Calculations on HfCoSi in R-3m (on the lattice of VCoSi) with DFT (r2SCAN) yield a bulk modulus of 310 GPa. Calculations on WTaSSe₃ in No. 164 (at 8 GPa) with HSE06+D3(BJ) yield a bulk modulus of 113 GPa. Calculations on GaInSe₂ in No. 74 with DFT-PBEsol yield a bulk modulus of 59 GPa. With SevenNet-0 (machine-learned potential), we obtain for ZnRu₂CrN in No. 123 a bulk modulus of 291 GPa. Calculations on HgCu₂GeS₂Te₂ in No. 5 with SevenNet-l3i5 (machine-learned potential) yield a bulk modulus of 57 GPa. With DFT-PBEsol, we obtain for Cr₂V₅Zr in No. 139 a bulk modulus of 185 GPa. Calculations on SrCaSiO₄ (calcium strontium orthosilicate) in No. 63 with DFT-PBEsol yield a bulk modulus of 150 GPa. With SevenNet-l3i5 (machine-learned potential), we obtain for NiCoY₂ in No. 123 a bulk modulus of 86 GPa. With PET-OMAD-S+D3(BJ) (machine-learned potential), we obtain for Ga₂In₂BAs₅ in No. 5 a bulk modulus of 73 GPa. Calculations on AlCuW in No. 74 with PET-OMAD-S (machine-learned potential) yield a bulk modulus of 199 GPa. Calculations on Ru₄AgNi₂ in No. 44 with PET-OMat-S (machine-learned potential) yield a bulk modulus of 202 GPa. With SevenNet-l3i5 (machine-learned potential), we obtain for YTiF6 in Fm-3m a bulk modulus of 86 GPa. Calculations on MgHf3N4 in Pm-3m with hybrid DFT (HSE06) yield a bulk modulus of 262 GPa. Calculations on Sc₄CSeS in No. 74 with PET-MAD-S 1.6 (machine-learned potential) yield a bulk modulus of 82 GPa. With DFT (r2SCAN), we obtain for CoReTi₄ in No. 65 a bulk modulus of 165 GPa. Calculations on AgSc₂CSn in No. 123 with DFT-PBEsol yield a bulk modulus of 106 GPa.